{"formula": "nickel(II) orthosilicate spinel", "case": "temperature: 300", "xc": "GGA-PBEsol", "four-phonon scattering fraction for heat-carrying phonons at room temperature (BTE, PBEsol) [%]": 3.4, "phonon mean free path at 50% cumulative lattice thermal conductivity at room temperature (BTE, PBEsol) [nm]": 87.4}
{"formula": "YCrB4", "sg": "No. 55", "case": "temperature: 300", "xc": "GGA-PBEsol", "four-phonon scattering fraction for heat-carrying phonons at room temperature (BTE, PBEsol) [%]": 1.1, "phonon mean free path at 50% cumulative lattice thermal conductivity at room temperature (BTE, PBEsol) [nm]": 291.6}
{"formula": "Zr3AuS", "sg": "No. 63", "case": "temperature: 300", "xc": "GGA-PBEsol", "four-phonon scattering fraction for heat-carrying phonons at room temperature (BTE, PBEsol) [%]": 6.4, "phonon mean free path at 50% cumulative lattice thermal conductivity at room temperature (BTE, PBEsol) [nm]": 15.3}
{"formula": "Ba3Nb4O12", "sg": "No. 229", "case": "temperature: 300", "xc": "GGA-PBEsol", "four-phonon scattering fraction for heat-carrying phonons at room temperature (BTE, PBEsol) [%]": 3.5, "phonon mean free path at 50% cumulative lattice thermal conductivity at room temperature (BTE, PBEsol) [nm]": 21.1}
{"formula": "CuHg2AlTe4", "sg": "I-4", "case": "temperature: 300, grain: 20", "xc": "GGA-PBEsol", "four-phonon scattering fraction for heat-carrying phonons at room temperature (BTE, PBEsol) [%]": 26.9, "phonon mean free path at 50% cumulative lattice thermal conductivity at room temperature (BTE, PBEsol) [nm]": 143.3}
{"formula": "Sc3Al5O12", "sg": "No. 230", "case": "temperature: 300", "xc": "GGA-PBEsol", "four-phonon scattering fraction for heat-carrying phonons at room temperature (BTE, PBEsol) [%]": 6.0}